Simulation summary

formula  space group  system  theory  bulk modulus [GPa]  experiment
rock-salt potassium fluoride  -  -  DFT-PBEsol  34  bulk modulus 30.5 GPa (rocksalt, 293 K)
Ti2CN  P4/mmm, tetragonal  -  DFT (LDA)  303  -
AlIn2As2Sb  I-4m2, tetragonal  -  PET-MAD-S 1.6 (machine-learned potential)  56  -
rock-salt cesium chloride  -  -  PET-OMAD-S (machine-learned potential)  15  CsCl (CsCl structure, Pm-3m): bulk modulus 17.3 GPa (300 K)
AlGa2As2Sb  I-4m2, tetragonal  -  MACE-MPA-0 (machine-learned potential)  59  -
Au  Fm-3m  -  DFT-PBEsol  176  bulk modulus 165 GPa
SnAuAg  I4/mmm, tetragonal  -  DFT-PBEsol  100  -
cubic boron nitride  -  (001) in-plane biaxial strain of -2%  DFT-PBEsol  432  unstrained BN (cubic, F-43m): bulk modulus 369 GPa